Calculated properties

B2NSb (P-3m1) was studied in rVV10, where its volume equals 13 Å³/atom.
Within PBEsol, ordered CoGe0.25Si0.75 (R3) (+2% uniaxial strain parallel to [11-20]) is found to have an energy relative to the unstrained cell of 3.781 meV/atom and a uniaxial stress, positive in tension of 5.591 GPa.
indium aluminum nitride (InAl2N3) (Cm) (under biaxial strain of +1.2% in the (010) plane) was studied in MACE-MPA-0 (machine-learned potential), where its volume equals 12 Å³/atom.
Within LDA, Mg7SeSTe5 (Cm) is found to have a volume of 30 Å³/atom.
strontium lead zirconium oxide (Sr2PbZrO6) (Fm-3m) was studied in SCAN, where its formation energy equals -2.8 eV/atom.
Within Stillinger-Weber (force field), Zn5CdS3Se3 (P3m1) (shear strain of +0.75% between the [1-100] and [11-20] directions) is found to have an energy relative to the unstrained cell of 0.141 meV/atom and a shear stress of 0.280 GPa.
ordered Ba0.5Ca0.5Mg2P2 (P2/m) (under biaxial strain of +1% in the (100) plane) was studied in r2SCAN, where its computed band gap equals 1.6 eV.
Within WC, ordered Cd0.5Zn0.5Se0.5Te0.5 (P3m1) (remark: without LO-TO splitting) is found to have a highest zone-center phonon frequency of 215 cm-1.
Si2CGe (P3m1) (uniaxial strain ∥ [11-20]: +2.4%, transverse dimensions constant) was studied in PBEsol, where its density of states within about 0.2 eV of the Fermi level equals 0.176 states/eV per atom and its uniaxial stress, positive in tension equals 3.834 GPa.
Within rev-vdW-DF2, Nb2SSe2Te (P3m1) (P3m1 order with 19% unlike pairs) is found to have a formation energy of -0.8 eV/atom.
lead titanium tin oxide (Pb2TiSnO6) (P4mm) was studied in revPBE, where its computed band gap equals 1.8 eV.
Within GW (G0W0 from PBEsol), cubic perovskite NbKO3 (under biaxial strain of +2.25% in the (001) plane) is found to have a computed band gap of 2.4 eV.
Within r2SCAN, Sr3VCr2O9 (P63/mmc) is found to have a net magnetic moment of 0.0 μB/atom.
GaAlP2 (R3m) (at 6 GPa) was studied in PBEsol, where its lattice constant a equals 3.779 Å, its lattice constant c equals 18.51 Å, its density equals 3.452 g/cm³, its mean distance to the nearest neighbour equals 2.313 Å, its shortest distance from Al to its first shell of neighbours equals 2.315 Å and its longest distance from Al to its first shell of neighbours equals 2.319 Å.
ordered MoS1.5Te0.5 (P3m1) (uniaxial strain ∥ [11-20]: +1%, transverse dimensions constant) was studied in rVV10, where its mean distance to the nearest neighbour equals 2.497 Å, its shortest distance from Mo to its first shell of neighbours equals 2.437 Å and its longest distance from Mo to its first shell of neighbours equals 2.745 Å.
ScGe2SbS5 (P3m1) was studied in LDA, where its hole mass (harmonic mean over directions) equals 1.097 m_e.
Within PBE, Y2InGaO6 (P-6m2) is found to have a hole mass (harmonic mean over directions) of 1.169 m_e.
magnesium lanthanum aluminum oxide (MgLaAlO4) (I4mm) was studied in MACE-MPA-0 (machine-learned potential), where its formation energy equals -2.6 eV/atom.
Within HSEsol, yttrium indium nitride (YIn2N3) (C2/c) is found to have a computed smallest direct gap of 1.986 eV.
Within HSE06@PBE, a 2D sheet of hafnium zirconium sulfide (Hf2ZrS6) (biaxially strained in plane by +1%) is found to have a computed smallest direct gap of 2.366 eV.
glaserite-type K1.5Na0.5CrO4 (under biaxial strain of -1% in the (10-10) plane) was studied in PBEsol, where its computed smallest direct gap equals 2.946 eV.
Within LDA, In2Ag2SbF (P4mm) (at p = 10 GPa) is found to have a density of states within about 0.2 eV of the Fermi level of 0.245 states/eV per atom.
MgCdZn4O6 (P3m1) (+1.5% uniaxial strain along [1-100], other dimensions held) was studied in PBEsol, where its computed band gap equals 0.3 eV.
Within LDA, SbFeO3 (R3c) (spins ferromagnetic) is found to have a lattice constant a of 5.351 Å, a lattice constant c of 13.15 Å, a density of 6.892 g/cm³ and a mean distance to the nearest neighbour of 1.951 Å.